Computed values

At the r2SCAN+U level, KFePtO4 [P2_1/m, No. 11] shows a ρ of 5.78 g cm⁻³ and an energy relative to the most stable decomposition products of -16 meV atom⁻¹.

At the HSE06 level, In2SnSe [I-42d, No. 122] shows a ρ of 5.35 g cm⁻³ and an energy relative to the most stable decomposition products of 49 meV atom⁻¹.

At the r2SCAN+rVV10 level, Cu2CdSiTe2Se2 [Fmm2, No. 42] shows a ρ of 5.70 g cm⁻³, an energy relative to the most stable decomposition products of 31 meV atom⁻¹ and a cohesive energy of 3.40 eV/atom.

At the r2SCAN+rVV10 level, CsHgSb [C2/m, No. 12] shows a ρ of 5.62 g cm⁻³, an energy relative to the most stable decomposition products of 107 meV atom⁻¹ and a cohesive energy of 1.80 eV/atom.

At the r2SCAN+U+rVV10 level, AlMoF6 [P21/c] shows a ρ of 4.03 g cm⁻³ and an energy relative to the most stable decomposition products of 7 meV atom⁻¹.

According to r2SCAN+rVV10, ZrTc2Zn [Fm-3m, No. 225] has a ρ of 9.44 g cm⁻³, an energy relative to the most stable decomposition products of 382 meV atom⁻¹, a cohesive energy of 5.18 eV/atom and a total DOS at the Fermi energy of 0.87 per eV per atom.

At the r2SCAN level, GeSb2Te [R3m, No. 160] shows a ρ of 5.79 g cm⁻³ and a cohesive energy of 2.82 eV/atom.

At the r2SCAN level, K3Ga3Sn12Ge8 [Pm-3n, No. 223] shows a ρ of 5.03 g cm⁻³, an energy relative to the most stable decomposition products of -4 meV atom⁻¹ and a cohesive energy of 3.27 eV/atom.